1. nickel [Fm$\bar{3}$m, #225], free-standing 1.8 nm thick (111) film, 9-atomic-layer-thick film: DFT-PBEsol largest local magnetic moment on any atom 0.66 μB, algebraically smallest magnetic moment on any atom (largest moment defined as positive) 0.61 μB, summed site magnetic moments Σm_i per 9-atom cell 5.75 μB